DFT results

With WC, we obtain for Cu2RuSc4Zn (space group R-3m, no. 166) (lattice parameters set to Sc4RuPd2Zn values) a density of states within about 0.2 eV of the Fermi level of 0.713 states/eV per atom.
With BEEF-vdW, we obtain for Ta2MoOs (space group Fm-3m) (+1.5% biaxial strain in the (111) plane) a density of states within about 0.2 eV of the Fermi level of 0.267 states/eV per atom, a mean Fermi velocity of 4.745 10⁵ m/s, an energy relative to the unstrained cell of 9.780 meV/atom and a mean in-plane stress, positive in tension of 6.355 GPa.